{"compound": "lanthanum scandium aluminum nitride LaSc2AlN4", "space_group": "R3m", "method": "PET-OMAD-S (machine-learned potential)", "Voigt–Reuss–Hill shear modulus [GPa]": 67.47, "modulus of elasticity (Hill average) [GPa]": 179.3, "C11 [GPa]": 248.2, "C12 [GPa]": 156.1, "C13 [GPa]": 105.3, "C33 [GPa]": 346.2}